Calculated properties

DFT-PBEsol predicts that a (001) slab of CaLa2Zn (space group Immm) (18.4 Å thick film) has a calculated E_gap of 0.00 eV.